Computed values

formula  space group  system  theory  remark  electron work function [eV]
NaCa3Bi2H  Immm  (100) surface, 11.5 Å film  DFT (PBEsol)  -  3.36
MgHf4N5  -  (001) film, about 9 Å thick ({100} on the underlying cubic axes), with Ca for the outermost Mg  DFT (PBEsol)  -  1.74
Al5 Co1 Mn4  P4/mmm, #123  (1 1 0) face, 7.8 Å film  HSE06 hybrid DFT  -  4.46
ScTiCo2  P4/mmm  (110) surface, 8.4 Å film  DFT (PBEsol)  -  4.03
Hf2 Se1  -  (0001)-cut slab, about 12 Å thick, with Ti for the outermost Hf  MS1  doubtful  3.76
Sb1 Ta1 Ti1  I4/mmm, #139  (0 0 1) face, 21.4 Å film  vdW-DF-cx  -  3.36
Ni4 P2 Ti1  P42/mnm, #136  (0 0 1) face, 5.3 Å film  DFT (PBEsol)  -  4.72
NbMnRuIr  F-43m  (110) surface, 4.4 Å film  vdW-DF  -  4.12
C1 Nb1 Ta3  C2/m, #12  (1 1 0) face, 6.3 Å film  r2SCAN+SOC  -  3.59
Fe8 Si1  I4/mmm, #139  (1 0 1) face, 12.5 Å film  HISS  doubtful  3.87
Ca1 Ir1 Sn1  P-62m, #189  (10-10) face, 6.2 Å film  r2SCAN+SOC  -  3.11
Ag1 Ba1 P1  P63/mmc, #194  (11-20) face, 6.6 Å film  DFT (PBEsol)  -  3.60
Ge1 Nb1 Ni1  I4/mmm, #139  (0 0 1) face, 19.3 Å film  DFT (PBEsol)  -  3.50
Au1 Ni1 Pd1 Ti1  I-4m2, #119  (1 0 0) face, 5.8 Å film  r2SCAN+rVV10  -  4.54
Ag1 Au5  P-62m, #189  (10-10) face, 8.6 Å film  DFT (PBEsol)  -  5.11
Ga2 La5  C2/c, #15  (0 0 1) face, 8.7 Å film  mBEEF  doubtful: the cells may differ in a second way, such as a distortion that only some of them made, so their differences needn't come from the stated change  2.73
Rh2 Sn2 Sr1  I4/mmm, #139  (1 0 0) face, 8.8 Å film  PBEsol+SOC  -  3.89
Hf2 Rh3 Y1  P4/mmm, #123  (1 0 1) face, 9.2 Å film  DFT (PBEsol)  -  3.75
Ga5 Ti4 V1  P4/mmm, #123  (1 1 0) face, 7.7 Å film  HSE06 hybrid DFT  -  4.15
ScZr7  Immm  (010) surface, 9.8 Å film  HSE06 hybrid DFT  -  3.41
Mo4 Nb3 W2  P-3m1, #164  (10-10) face, 15.5 Å film  r2SCAN+SOC  -  3.92
Ge3 Rh5  Pbam, #55  (1 0 0) face, 13.5 Å film  HSE06 hybrid DFT  -  4.55
Mg5Zn4  I4/mmm  (100) surface, 4.4 Å film  HSEsol  -  3.74
Np1 Pt1  Cmcm, #63  (0 1 0) face, 15.4 Å film  DFT-LDA  -  3.33